First-principles data

amorphous InGaZnO4 of low density (5.24 g/cm³), Ga atom (bonded to 4 O; 3.54 Å from the defect) at interstitial H (charge -1; as a hydroxyl; nearest metals In at 2.6 Å, Zn at 2.6 Å, Ga at 3.0 Å, Ga at 3.0 Å and Ga at 3.1 Å)
functional: HSE06 on r²SCAN geometries
remark: such values missed their lab check; a learned potential made the glass; metals trap two of the electrons, and in HSE06 such forms are almost never as stable as charge +1
⁷¹Ga QCC (C_Q): -4.6 MHz